DFT results

Within HSE06, Nb3VSi2Sn2 [P-6m2] (remark: doubtful) is found to have a N(E) within ~0.4 eV of E<sub>F</sub> of 0.282 states/eV per atom.
Within GAM, Cd1 Fe1 Ga5 [Ama2] is found to have a N(E) within ~0.4 eV of E<sub>F</sub> of 0.386 states/eV per atom.
Br1 Cl3 O4 Pb4 Sr2 [P1] (-3% biaxial strain in the (001) plane) was studied in HSE06, where its calculated energy band gap equals 3.10 eV.
C10H14MgN4O8 [P-1] (at 1 GPa) was studied in HSE06+D3, where its calculated energy band gap equals 4.75 eV.
Within r²SCAN, RuBi2 [C2/m] (remark: without LO-TO splitting) is found to have an ω<sub>max</sub>(Γ) of 203 cm-1.
Na1 Nb1 O3 [P4mm] (+3.6% shear strain between [001] and [110]) was studied in r²SCAN, where its total energy per atom referenced to zero strain equals 2.092 meV/atom and its shear stress τ equals 1.865 GPa.
Within r²SCAN+rVV10, Mo1 S1 Se3 Ti1 [Pm] (on the lattice of HfTiSSe3) is found to have a N(E) within ~0.2 eV of E<sub>F</sub> of 0.420 states/eV per atom, a degree of spin polarisation around E<sub>F</sub> of 94.61 % and a maximum site-projected spin moment of 1.764 μB.
Within PET-OMat-S (machine-learned potential), Al2 As2 In3 P3 [R3m] (at 1 GPa) is found to have an atomic volume of 24.8 Å3/atom.